DFT results

hexagonal MoSeTe (space group P6$_3$mc), sheet, 2-layer-thick film by r2SCAN+rVV10 (remark: doubtful) => VBM depth below vacuum 4.29 eV
Zr3CN2 (space group I4/mmm), (001) surface, 13.8 Å film by r²SCAN => density of states N(E) averaged over approximately E$_F$ ± 0.2 eV 0.255 states/eV per atom
(001)-oriented wolframite-type zinc tungsten oxide surface, 9.8 Å slab by GGA-PBEsol => mean NN distance 1.846 Å, film thickness (nucleus to nucleus) 9.299 Å, minimum interatomic distance 1.787 Å
alpha-PbO2-type SnO2 (space group Pbcn), (100) surface, 7.1 Å film by GGA-PBEsol => E$_{surf}$ 1.69 J m-2